We ran PBEsol on HSE06 geometries on Ge_Al–Mg_Al in α-alumina [R3̄c] (charge -1, spin 1/2, about C3 symmetry, nucleus: O with 4 Al at 1.83 to 2.00 Å, 4.22 Å from the atom with the most spin, mean of 3 alike) (remark: this charge is never the stable one) and found that its isotropic ¹⁷O hyperfine coupling a is -7.93 MHz, its axial ¹⁷O hyperfine coupling b (A∥ = a + 2b) is -0.90 MHz, its quadrupole coupling eQVzz/h of ¹⁷O is 2.04 MHz and its net spin on the atom (in its Voronoi cell) is 0.006 electrons.

When Ca_Hf–Nb_Hf in m-hafnium oxide (charge -2, spin 1/2, about C1 symmetry, nucleus: O with 1 Nb at 2.03 Å and 2 Hf at 2.06 to 2.11 Å, 2.03 Å from the atom with the most spin) is calculated with r2SCAN on HSE06 geometries (remark: in a test radical the isotropic part was over 25% off the all-electron value), the isotropic ¹⁷O hyperfine coupling a is -0.77 MHz and the axial ¹⁷O hyperfine coupling b (A∥ = a + 2b) is -3.53 MHz.

We ran DFT-HSE06 on Os on Mg's site in MgO [Fm-3m] (charge +2, spin 1, about D4h symmetry, nucleus: O with 6 Mg at 2.05 to 2.13 Å, 4.68 Å from the atom with the most spin, mean of 16 alike) and found that its isotropic ¹⁷O hyperfine coupling a is -0.21 MHz, its axial ¹⁷O hyperfine coupling b (A∥ = a + 2b) is -0.18 MHz, its quadrupole coupling eQVzz/h of ¹⁷O is -0.22 MHz, its field-gradient asymmetry η is 0.50, its net spin on the atom (in its Voronoi cell) is 0.001 electrons and its net p spin on the atom (in its PAW sphere) is 0.001 electrons.

We ran DD-PBE0 on HSE06 geometries on Te on O's site in wurtzite ZnO [P63mc] (charge +1, spin 1/2, about C1 symmetry, nucleus: O with 4 Zn at 1.94 to 2.00 Å, 3.21 Å from the atom with the most spin) and found that its isotropic ¹⁷O hyperfine coupling a is -18.2 MHz, its axial ¹⁷O hyperfine coupling b (A∥ = a + 2b) is -9.92 MHz, its quadrupole coupling eQVzz/h of ¹⁷O is -1.63 MHz and its net spin on the atom (in its Voronoi cell) is 0.060 electrons.